First-principles data

Co3GeSnS2 [R-3m], spins alternating (0001) planes | DFT (PBEsol) | mass density 7.333 g/cm³ | mean nearest-neighbour distance 2.270 angstrom
ClGeP2Ta [Ima2] | DFT (PBEsol) | mass density 5.606 g/cm³ | mean nearest-neighbour distance 2.373 angstrom | unit-cell parameter a 9.857 angstrom | unit cell dimension b 6.411 angstrom | lattice constant c 6.581 angstrom | average distance from the Ge site to its 3 nearest neighbors 2.613 angstrom